Computed values

compound & space group & system & functional & remark & surface energy [J/m²] \\
\hline
ZnVO3 & Pnma, no. 62 & (001) facet, 10.1-Å-thick slab & r2SCAN meta-GGA & - & 1.12 \\
Ti4SiC2Sb & P-6m2, no. 187 & (11-20) facet, 7.8-Å-thick slab & HSE12 & doubtful: it includes the strain energy of another functional's geometry & 1.97 \\